Calculated properties

Cs4BiNbBr12 [R-3m], on the lattice of Cs4BiNbI12 by DFT-PBE → hole eff. mass (directional harmonic avg.) 3.867 mₑ
orthorhombic AlGa6Sb7 [Imm2], at 1.5 GPa by DFT (LDA) → hole eff. mass (directional harmonic avg.) 0.071 mₑ
tetragonal ZrHfGeSiO8 [I-4] by DFT-PBE (remark: doubtful) → hole eff. mass (directional harmonic avg.) 1.520 mₑ
Ge4SSe3 [Pm], +0.5% uniaxial strain along [001] by GLLB-SC (remark: doubtful) → hole eff. mass (directional harmonic avg.) 0.618 mₑ
hexagonal ordered Hg0.5Mg0.5Te [P6_3mc] by DFT-PBE (remark: doubtful: the gap is so narrow that the bands may be inverted) → hole eff. mass (directional harmonic avg.) 0.096 mₑ
monoclinic SnHfBa4O8 [C2/m] by DFT-PBEsol (remark: doubtful) → hole eff. mass (directional harmonic avg.) 1.629 mₑ
KLiTa2O6 [R3], at 9 GPa by DFT-PBE → hole eff. mass (directional harmonic avg.) 2.208 mₑ
rhombohedral Al2GaInO6 [R3], biaxially strained by -3.6% in the (10-10) plane by DFT (r2SCAN) (remark: doubtful) → hole eff. mass (directional harmonic avg.) 1.566 mₑ
monoclinic GeSiN2O [Cc] by DFT (LDA) (remark: doubtful) → hole eff. mass (directional harmonic avg.) 4.762 mₑ
orthorhombic NbTaO5 [Pmc2_1], -3% [100] uniaxial strain by DFT-PBE → hole eff. mass (directional harmonic avg.) 1.636 mₑ
cubic Al4CdMgO8 [F-43m], in the MgZnAl4O8 lattice by DFT-PBEsol (remark: doubtful) → hole eff. mass (directional harmonic avg.) 1.109 mₑ
high quartz (silica), +3% [1-100] uniaxial strain by GLLB-SC (remark: doubtful) → hole eff. mass (directional harmonic avg.) 2.561 mₑ
monoclinic ordered PbSe0.125Te0.875 [C2/m], +0.8% [010] uniaxial strain by DFT (LDA) → hole eff. mass (directional harmonic avg.) 0.076 mₑ, E(ε) − E(0) 0.358 meV/atom, longitudinal stress in uniaxial tension (+) or compression (−) 0.456 GPa
rhombohedral Tl3AsS3 [R3m], at 1.5 GPa by DFT-PBEsol → hole eff. mass (directional harmonic avg.) 0.315 mₑ
Li16Sb2N8O [R-3] by PBE+D3 → hole eff. mass (directional harmonic avg.) 0.853 mₑ
trigonal Ti2Si3C5 [P3m1], -1% [0001] uniaxial strain by DFT-PBEsol (remark: doubtful) → hole eff. mass (directional harmonic avg.) 2.137 mₑ